[optB88-vdW] orthorhombic HfZr₂N in Immm (remark: doubtful: it includes the strain energy of another functional's geometry): ΔE_f = -1.05 eV/atom
[LDA] orthorhombic MgSnO₂ in Pmm2: ΔE_f = -2.12 eV/atom
[SCAN+rVV10] NaIrS2 in P-3m1 (remark: doubtful: it includes the strain energy of another functional's geometry): ΔE_f = -0.88 eV/atom
[GAM] orthorhombic MgZn₃SeTe₃ in Pmm2: ΔE_f = -0.42 eV/atom
[HSE06] trigonal Ta₂NbC₃ in P-3m1 (remark: doubtful: it includes the strain energy of another functional's geometry): ΔE_f = -0.72 eV/atom
[r2SCAN] hexagonal CaPd₄Ga₆ in P-6m2: ΔE_f = -0.61 eV/atom
[PET-OMat-S (machine-learned potential)] triclinic BiSe₂Cl₄ in P-1 (remark: doubtful: it includes the strain energy of another functional's geometry): ΔE_f = -0.78 eV/atom
[vdW-DF3-opt2] cubic MgAg₂Zn in Fm-3m (remark: doubtful: it includes the strain energy of another functional's geometry): ΔE_f = -0.16 eV/atom
[SG4] rhombohedral La₄Cs₄SeS₃Te₄ in R3m: ΔE_f = -1.59 eV/atom
[mBEEF] orthorhombic CdHgO₂ in Pmmn (remark: doubtful: it includes the strain energy of another functional's geometry): ΔE_f = -0.65 eV/atom
[r2SCAN] tetragonal Zr₆C₂N in P4₂/mnm: ΔE_f = -0.95 eV/atom
[OFR2] Fe5Co3B8 in Cm (remark: doubtful: it includes the strain energy of another functional's geometry): ΔE_f = -0.35 eV/atom
[HSE06] tetragonal TiTaMoAl in P4mm (remark: doubtful: it includes the strain energy of another functional's geometry): ΔE_f = -0.34 eV/atom
[HSE06] tetragonal CoAlGe in P4/nmm (remark: doubtful: it includes the strain energy of another functional's geometry): ΔE_f = -0.27 eV/atom
[r2SCAN] orthorhombic La₂YAg₆Al₆ in Fmmm: ΔE_f = -0.35 eV/atom
[LDA] orthorhombic Al₂BAs₃ in Imm2 (remark: doubtful: it includes the strain energy of another functional's geometry): ΔE_f = -0.21 eV/atom